rhombohedral HgMg2Te5Zn2 (space group R3m, rhombohedral), R3m order with 12% unlike pairs by PBEsol (remark: doubtful: it includes the strain energy of another functional's geometry) => energy relative to the R3m order with 0% unlike pairs -0.078 meV/atom